DFT results

* zinc blende Ge0.5Si0.5: G0W0@r2SCAN (with r2SCAN's spin-orbit coupling added) theoretical minimum direct band gap (G0W0+SOC) 2.56 eV, theoretical G₀W₀+SOC gap difference E_g(direct) − E_g(fundamental) 1.36 eV
* CdAl4As4Se [Imm2]: G0W0@r2SCAN (with r2SCAN's spin-orbit coupling added) theoretical minimum direct band gap (G0W0+SOC) 2.64 eV, theoretical G₀W₀+SOC gap difference E_g(direct) − E_g(fundamental) 0.05 eV